First-principles data

MnCu4Au5 in P4/mmm, no. 123; r²SCAN; absorption of a small sphere in water (400 to 700 nm): 29 μm²/μm³; absorption of a small sphere in water (700 to 1350 nm): 2.0 μm²/μm³
TiRhZn2 in Pmmn, no. 59; r²SCAN; absorption of a small sphere in water (400 to 700 nm): 14 μm²/μm³; absorption of a small sphere in water (700 to 1350 nm): 3.5 μm²/μm³
BaPd2SnSe4 in I-42m, no. 121; r2SCAN+rVV10; absorption of a small sphere in water (400 to 700 nm): 16 μm²/μm³; absorption of a small sphere in water (700 to 1350 nm): 8.1 μm²/μm³
HfZr2Ir2CuAl3 in Amm2, no. 38; r²SCAN; absorption of a small sphere in water (400 to 700 nm): 13 μm²/μm³; absorption of a small sphere in water (700 to 1350 nm): 3.6 μm²/μm³
MgHf in P4/nmm; r²SCAN; absorption of a small sphere in water (400 to 700 nm): 12 μm²/μm³; absorption of a small sphere in water (700 to 1350 nm): 3.7 μm²/μm³
Sc2InS in R3m, no. 160; r²SCAN; absorption of a small sphere in water (400 to 700 nm): 20 μm²/μm³; absorption of a small sphere in water (700 to 1350 nm): 6.6 μm²/μm³
NaEuB12 in Fm-3m; r²SCAN; absorption of a small sphere in water (400 to 700 nm): 6.0 μm²/μm³; absorption of a small sphere in water (700 to 1350 nm): 16 μm²/μm³
CaPtAl9 in P63/mmc, no. 194; r²SCAN; absorption of a small sphere in water (400 to 700 nm): 8.4 μm²/μm³; absorption of a small sphere in water (700 to 1350 nm): 3.1 μm²/μm³
LaNb2Ga4 in I4/mmm, no. 139; r²SCAN; absorption of a small sphere in water (400 to 700 nm): 11 μm²/μm³; absorption of a small sphere in water (700 to 1350 nm): 5.6 μm²/μm³
V5RhGe2 in P-4m2; r²SCAN; absorption of a small sphere in water (400 to 700 nm): 12 μm²/μm³; absorption of a small sphere in water (700 to 1350 nm): 2.9 μm²/μm³
Cs6PdSb2 in R-3m; r2SCAN+rVV10; absorption of a small sphere in water (400 to 700 nm): 13 μm²/μm³; absorption of a small sphere in water (700 to 1350 nm): 4.1 μm²/μm³
BaLaPd4 in F-43m; r²SCAN; absorption of a small sphere in water (400 to 700 nm): 13 μm²/μm³; absorption of a small sphere in water (700 to 1350 nm): 5.1 μm²/μm³
La3Ni2Zn7 in R-3m, no. 166; r²SCAN; absorption of a small sphere in water (400 to 700 nm): 15 μm²/μm³; absorption of a small sphere in water (700 to 1350 nm): 4.4 μm²/μm³
CaPdCuZn in R3m, no. 160; r²SCAN; absorption of a small sphere in water (400 to 700 nm): 31 μm²/μm³; absorption of a small sphere in water (700 to 1350 nm): 7.3 μm²/μm³
Zr3RhIr2Zn3 in P-62m, no. 189; r²SCAN; absorption of a small sphere in water (400 to 700 nm): 12 μm²/μm³; absorption of a small sphere in water (700 to 1350 nm): 6.0 μm²/μm³
EuNiIO6 in P312, no. 149; r²SCAN; absorption of a small sphere in water (400 to 700 nm): 1.8 μm²/μm³; absorption of a small sphere in water (700 to 1350 nm): 1.6 μm²/μm³